gaseous Ru(EtCp)2, name: bis(ethylcyclopentadienyl)ruthenium; ωB97X-D3(BJ); shortest Ru-C distance (center to ligand) 2.165 Å; longest Ru-C distance (center to ligand) 2.173 Å; EtCp-Ru-EtCp angle 180 degrees
gaseous Ru(allyl)2(CO)⁻, doublet, anion of: bis(allyl)(carbonyl)ruthenium; ωB97X-D3(BJ); shortest Ru-C distance (center to ligand) 1.865 Å; longest Ru-C distance (center to ligand) 2.211 Å; C-Ru-allyl angle 105 degrees; allyl-Ru-allyl angle 150 degrees
gaseous Ru(CO)4(thf), name: tetracarbonyl(tetrahydrofuran)ruthenium; ωB97X-D3(BJ); shortest Ru-C distance (center to ligand) 1.858 Å; longest Ru-C distance (center to ligand) 1.945 Å; Ru-O distance (center to ligand) 2.194 Å; smallest C-Ru-C angle 91 degrees; largest C-Ru-C angle 122 degrees; smallest C-Ru-O angle 88 degrees
gaseous Ru(CO)3(py)⁻, doublet, anion of: tricarbonyl(pyridine)ruthenium; ωB97X-D3(BJ); shortest Ru-C distance (center to ligand) 1.857 Å; longest Ru-C distance (center to ligand) 1.886 Å; Ru-N distance 2.071 Å; smallest C-Ru-C angle 89 degrees; largest C-Ru-C angle 132 degrees; smallest C-Ru-N angle 97 degrees